Simulation summary

| formula | space group | system | theory | WF [eV] |
|---|---|---|---|---|
| tetragonal NiPtZn2 (101) surface | P4/mmm, no. 123 | NSP calculation | DFT (r2SCAN) | 4.42 |